Formula  Space group  Functional  Maximum ρλ over the transport axes [×10⁻¹⁶ Ω m²]
Hf2CuSi  P21/m  DFT (r2SCAN)  23.1